First-principles data

GeSn₂N₄ (I-42d) was studied in DFT-PBE (remark: doubtful), where its orientationally averaged effective hole mass (harmonic average) equals 1.317 m0.
Within PBE+D3(BJ), GeSiO4 (C2) (remark: doubtful) is found to have an orientationally averaged effective hole mass (harmonic average) of 5.946 m0.
A 2D sheet of ordered InTe₀.₅Se₀.₅ (R3m) (2 layers thick) was studied in PBE+D4, where its orientationally averaged effective hole mass (harmonic average) equals 1.553 m0.
Within r²SCAN+D3(BJ), W₂MoSe₃Te₃ (Cm) is found to have an orientationally averaged effective hole mass (harmonic average) of 1.185 m0 and a mixing energy relative to MoSeTe and WSeTe in the R3m structure of -2.001 meV per atom.
PtSnS₃Se (Pm) was studied in GLLB-SC, where its orientationally averaged effective hole mass (harmonic average) equals 0.432 m0.
A 2D sheet of Sb₂Se₂Te (R-3m) (2 layers thick) was studied in PBE+D3(BJ), where its orientationally averaged effective hole mass (harmonic average) equals 0.294 m0.
Within LDA+U, VLu₂AsO₈ (I-4m2) (remark: doubtful) is found to have an orientationally averaged effective hole mass (harmonic average) of 5.524 m0.
Within DFT (LDA), ordered CsSnCl₁.₅Br₁.₅ (Amm2) is found to have an orientationally averaged effective hole mass (harmonic average) of 0.154 m0.
Mg₆SeSTe₄ (Cm) was studied in DFT-PBEsol, where its orientationally averaged effective hole mass (harmonic average) equals 0.303 m0 and its mixing energy relative to Mg₃SeTe₂ and Mg₃STe₂ in the C2/m structure equals 0.738 meV per atom.
Zn4SnSiO8 (F-43m) was studied in DFT-r2SCAN (remark: doubtful: two programs disagree under PBEsol), where its orientationally averaged effective hole mass (harmonic average) equals 2.373 m0.
ordered Ga₀.₂₅Sc₀.₂₅Al₀.₅N (Pm) was studied in DFT-PBE, where its orientationally averaged effective hole mass (harmonic average) equals 2.927 m0.
Within GLLB-SC, Ga2TeSe (P3m1) is found to have an orientationally averaged effective hole mass (harmonic average) of 0.187 m0.